Relaxed structures from a DFT study of N on O's site next to Ti on Hf's site in HfSiO4 (I41/amd)

They can include metastable forms, forms that only their symmetry keeps from distorting, and reference structures, such as a clean host or a free molecule. Many lattices were held, and may come from another functional. Learned potentials proposed many of the starting structures, and made any amorphous part.

A supercell with the defect (29 Hf, 1 N, 119 O, 30 Si and 1 Ti atoms, net moment 1 μB), relaxed in HSE06:
180
Lattice="9.8718 3.2906 8.9562 3.2906 -9.8718 -8.9562 -3.2906 9.8718 -8.9562" pbc="T T T"
O 0.009 0.431 -16.753
Si 0.012 1.644 -15.67
O 1.212 -1.648 -15.261
O 1.226 1.644 -14.586
Hf 3.318 1.648 -14.18
O 3.305 -0.433 -13.773
O 0.007 3.721 -13.099
Si 3.292 -1.646 -12.692
Hf 0.026 1.642 -12.686
O 2.076 -4.942 -12.278
O 2.14 1.641 -12.282
O 4.595 1.642 -12.265
O 2.083 -1.646 -11.605
O 4.514 -1.634 -11.621
Si 3.292 -4.936 -11.197
Si 3.356 1.643 -11.197
Hf -0.002 4.935 -11.198
O 0.019 0.431 -10.788
O 6.58 0.443 -10.762
O 0.017 2.855 -10.79
O 6.58 2.855 -10.804
O 3.291 -6.148 -10.113
O 3.295 -3.72 -10.117
O 3.323 0.432 -10.113
O 3.319 2.859 -10.118
Hf 3.29 -8.228 -9.702
Hf 3.292 -1.643 -9.7
Si 0.01 1.643 -9.705
Si 6.58 1.658 -9.703
Hf 3.292 4.935 -9.704
O 1.214 -1.648 -9.292
O 5.363 -1.642 -9.284
O -1.216 4.932 -9.294
O 1.211 4.937 -9.294
O 5.37 4.93 -9.291
O 5.371 -4.931 -8.623
O 1.222 1.645 -8.623
O 5.37 1.667 -8.614
O 7.79 1.666 -8.614
O -1.225 8.227 -8.624
Hf 3.294 -4.936 -8.212
Si 6.579 -1.642 -8.207
Hf 3.297 1.647 -8.209
Si -0.002 4.934 -8.212
Si 6.583 4.935 -8.209
O 3.295 -7.014 -7.797
O 3.283 -2.858 -7.797
O 3.281 -0.431 -7.796
O 3.288 3.725 -7.798
O 3.292 6.151 -7.805
O 6.578 -2.857 -7.126
O 6.578 -0.429 -7.125
O 0 3.721 -7.13
O 6.584 3.728 -7.121
O -0.007 6.148 -7.131
O 6.588 6.151 -7.131
Hf 6.584 -4.936 -6.718
Si 3.278 -1.645 -6.713
Hf 0.001 1.643 -6.718
Hf 6.58 1.65 -6.714
Si 3.293 4.941 -6.719
Hf -0.007 8.225 -6.724
O 2.078 -4.936 -6.307
O 4.505 -4.936 -6.307
O 2.075 1.648 -6.304
O 4.502 1.646 -6.303
O 8.658 1.642 -6.303
O 2.068 8.212 -6.322
O 4.51 8.215 -6.32
O 8.656 -1.658 -5.633
O 2.064 -1.646 -5.63
O 4.491 -1.644 -5.632
O 2.079 4.944 -5.637
O 4.507 4.944 -5.636
O 8.671 4.933 -5.63
Si 3.289 8.231 -5.254
Si 3.292 -4.937 -5.226
Hf 6.571 -1.644 -5.224
Si 3.288 1.65 -5.222
Si 9.873 1.638 -5.222
Hf 0 4.935 -5.225
Hf 6.591 4.936 -5.224
O 6.586 -6.149 -4.811
O 6.578 -3.722 -4.814
O -0.005 0.431 -4.81
O 6.579 0.432 -4.81
O 0.001 2.858 -4.815
O 6.583 2.859 -4.811
O -0.006 7.012 -4.815
O 6.588 7.013 -4.816
O 3.291 7.035 -4.153
O 9.87 -3.766 -4.142
O 3.282 -3.723 -4.143
O 3.281 0.435 -4.141
O 9.872 0.422 -4.143
O 3.291 2.865 -4.142
O 9.881 2.852 -4.141
N 3.289 9.556 -4.138
Si 6.581 -4.935 -3.732
Hf 9.868 -1.663 -3.736
Hf 3.262 -1.643 -3.731
Si -0.001 1.646 -3.731
Si 6.581 1.645 -3.729
Hf 3.296 4.948 -3.733
Si 6.58 8.227 -3.736
O 1.149 -1.649 -3.326
O 5.351 -1.643 -3.32
O 7.786 -1.647 -3.323
O 1.214 4.938 -3.324
O 5.378 4.937 -3.324
O 7.811 4.933 -3.319
O 5.367 -4.934 -2.65
O 7.795 -4.936 -2.651
O 5.358 8.237 -2.664
O 7.79 8.227 -2.651
O 1.211 1.649 -2.648
O 5.367 1.646 -2.648
O 7.796 1.645 -2.648
Hf 9.872 -4.949 -2.242
Si 6.57 -1.644 -2.243
Hf 9.873 1.639 -2.241
Hf 3.29 1.651 -2.24
Si 6.592 4.936 -2.241
Hf 3.29 8.254 -2.23
O 3.268 -2.857 -1.835
O 9.871 -2.865 -1.835
O 3.268 -0.432 -1.835
O 9.872 -0.439 -1.835
O 3.294 3.727 -1.828
O 3.294 6.153 -1.837
O 6.575 -2.858 -1.162
O 6.576 -0.431 -1.157
O 6.586 3.723 -1.156
O 6.583 6.151 -1.162
O 6.548 10.302 -1.157
Si 9.872 -1.651 -0.753
Si 3.276 -1.644 -0.752
Si 3.294 4.944 -0.751
Hf 6.581 1.646 -0.737
Hf 6.577 8.225 -0.745
O 11.086 -4.942 -0.336
O 2.077 1.645 -0.335
O 4.503 1.643 -0.337
O 8.66 1.644 -0.338
O 4.506 8.23 -0.327
O 4.495 -1.645 0.323
O 8.658 -1.649 0.326
O 11.086 -1.647 0.33
O 4.506 4.942 0.334
O 8.664 4.936 0.329
Hf 6.578 -1.643 0.733
Si 3.292 1.646 0.746
Si 9.871 1.645 0.746
Hf 6.584 4.927 0.746
Hf 6.571 11.516 0.747
O 6.581 0.43 1.176
O 6.581 2.85 1.162
O 6.581 7.005 1.158
O 6.582 9.435 1.161
O 3.299 0.432 1.827
O 9.862 0.432 1.827
O 3.293 2.86 1.826
O 9.87 2.859 1.826
Hf 9.875 -1.646 2.232
Si 6.578 8.218 2.24
Si 6.581 1.646 2.265
O 5.369 4.913 2.652
O 7.796 4.914 2.651
O 5.37 1.67 3.343
O 7.791 1.669 3.343
O 7.791 8.212 3.324
Hf 9.843 1.647 3.733
Si 6.582 4.889 3.733
O 9.856 -0.432 4.139
O 6.582 3.663 4.812
Ti 6.58 1.698 5.257
O 8.566 1.64 5.647
O 8.656 4.935 6.304
Si 9.805 1.643 6.715
O 9.84 2.858 7.795
